Computed values

We ran rVV10 on Co2Ga2Se5 [P-3m1, trigonal] (at p = 1.5 GPa) and found that its volume change is -2.870 %.